DFT results

## tetragonal Pd12AuIn3 (space group P4/mmm), substitutional zinc on the indium site (Zn_In) (site 2 of 2), substitution level 1/6
optB88-vdW results
density of states within about 0.4 eV of the Fermi level: 0.824 states/eV per atom

## tetragonal SrZrPd2(110) surface (space group P4/mmm), 4.8-Å-thick slab
DFT-HSE06 results
remark: doubtful
density of states within about 0.2 eV of the Fermi level: 0.489 states/eV per atom